compound	space group	system	theory	remark	result
Ni4GeTe7	P3m1, no. 156	-	DFT (r2SCAN)	-	formation enthalpy -0.19 eV atom⁻¹
Cu2NiMn3O8	C2/m	-	r2SCAN+U	-	formation enthalpy -1.46 eV atom⁻¹
Ba4Sb2Te	Pnma, no. 62	neutral V_{Te}	r2SCAN+rVV10	-	M_tot(with vacancy) − M_tot(pristine) 0.00 μB
Cr2Th2C3	C2/m, no. 12	(111)-oriented surface, nonmagnetic calculation	DFT (PBEsol)	-	surface energy σ 2.03 J/m²
Ga2ZnMgS5	Pm, no. 6	-	hybrid DFT (HSE06)	-	magnetic moment per atom 0.00 Bohr magnetons per atom
ZnReHf2	Fm-3m, no. 225	-	DFT (PBEsol)	-	elastic shear modulus 64 GPa; Young's modulus (Y) 172 GPa
CoHfSi	Pnma, no. 62	(201)-oriented surface	DFT (r2SCAN)	-	surface energy σ 2.40 J/m²
PdPb31Se32	C2/m, no. 12	-	HSEsol	-	magnetic moment per atom 0.00 Bohr magnetons per atom
Sb2O8STe	P-1, no. 2	(001)-oriented surface	DFT (r2SCAN)	-	surface energy σ 0.27 J/m²
La4Si2TeS	R-3m	-	r2SCAN+rVV10	-	volume 30.1 Å³ per atom
SnPd2Cs	Pmmn, no. 59	-	DFT (r2SCAN)	-	volume 29.8 Å³ per atom
TaCe2C2	Immm, no. 71	-	DFT (r2SCAN)	the magnetic order is undecided	site magnetic moment (max.) 0.37 μB; magnetization 0.14 T; modulus of the electron spin polarization P(EF) 35 %; energetic preference for ferromagnetism over the lowest-lying alternative ordering 0.0 meV per magnetic atom
HfMgO3	R3c, no. 161	-	hybrid DFT (HSE06)	-	HSE06 Fermi surface complexity factor for electrons 0.9; HSE06 electron effective mass along the lightest direction 0.79 m_e; HSE06 electron effective mass along the heaviest direction 1.03 m_e; smallest HSE06-calculated vertical energy difference between the electron band and the next band near the CB edge 0.22 eV; assured HSE06 conduction-band complexity factor 0.9; assured HSE06 electron DOS effective mass 0.57 m_e
Be5Cu12PbGe6Se24	C2, no. 5	-	hybrid DFT (HSE06)	-	formation enthalpy -0.45 eV atom⁻¹
Co7Te3O20	P2/m, no. 10	-	r2SCAN+U	-	DOS at the Fermi level 0.037 per eV per atom
VKN2	R3, no. 146	-	DFT (r2SCAN)	-	formation enthalpy -0.83 eV atom⁻¹
FeAsSe	P21/c, no. 14	-	DFT (r2SCAN)	-	formation enthalpy -0.20 eV atom⁻¹
Sc3Hf2Pt2Cu3Sn5	C2	-	DFT (r2SCAN)	-	elastic shear modulus 66 GPa; Young's modulus (Y) 165 GPa
Li14UZr6N14	P-3	-	hybrid DFT (HSE06)	-	calculated bandgap 0.33 eV
CsIr2As2	I4/mmm	-	DFT (r2SCAN)	-	calculated bandgap 0.00 eV
Zr3Sc12N16	Im-3m, no. 229	-	DFT (r2SCAN)	-	volume 11.9 Å³ per atom
Sn2InCuCo2Ta2Hf	Imm2, no. 44	(121)-oriented surface, nonmagnetic calculation	DFT (r2SCAN)	may be polar	surface energy σ 2.16 J/m²
HfMo7	Im-3m	(111) surface	DFT (r2SCAN)	-	surface energy σ 3.07 J/m²
GdNaI4	P2/m, no. 10	-	hybrid DFT (HSE06)	-	calculated Eg^dir 3.41 eV